- hexagonal IrTe3Zr3 (P63/m): r²SCAN+rVV10 computed band gap E_g 0.0 eV